{"compound": "Sr4N2HBr", "space_group": "R-3m", "method": "DFT-HSE06", "calculated band gap [eV]": 2.9}
{"compound": "CdLi2Br4", "space_group": "No. 121", "method": "r2SCAN+rVV10", "E_f [eV atom⁻¹]": -1.4}
{"compound": "Ag2LaSi2", "space_group": "No. 139", "method": "DFT-r2SCAN", "frequency of the highest optical mode at q = 0 neglecting LO–TO splitting [cm⁻¹]": 419, "lowest optical phonon frequency [cm⁻¹]": 93, "vibrational frequency of lanthanum moving in phase with its own copies [cm⁻¹]": 101}
{"compound": "PtCsBr3", "space_group": "No. 12", "method": "r2SCAN+rVV10", "mass density [g/cm³]": 5.36, "energy relative to the most stable decomposition products [meV atom⁻¹]": 121, "cohesion energy [eV atom⁻¹]": 3.26}
{"compound": "Y2C2O10S", "space_group": "No. 43", "method": "DFT-r2SCAN", "E_f [eV atom⁻¹]": -2.4}
{"compound": "Nb2AcK2O7", "space_group": "No. 139", "method": "DFT-r2SCAN", "net spin moment [μ_B/atom]": 0.0}
{"compound": "Al4Sb2O9", "space_group": "No. 148", "method": "DFT-r2SCAN", "E_f [eV atom⁻¹]": -2.7}
{"compound": "ThTaN3", "space_group": "R-3c", "method": "r2SCAN+rVV10", "net spin moment [μ_B/atom]": 0.0}